First-principles data

- HCl/hydroxylated m-HfO2(001), θ(HCl) = 3.8 nm⁻², bridging OH before adsorption 7.6 nm⁻², removal of one surface atom as H2O(g), 1.05 nm² cell: rev-vdW-DF2//r2SCAN+rVV10 (remark: not checked against measurements; an upper bound) ΔE_rem (minimum over sites found, any ligands supplied by the surface) 1.37 eV
- *SiI2N(CH3)2 → *SiIN(CH3)2 + *I on TaSi2(10-12) (Si-terminated): optB88-vdW//rev-vdW-DF2 (remark: not checked against measurements; the surface itself rearranges) energy of reaction with all species adsorbed separately -0.62 eV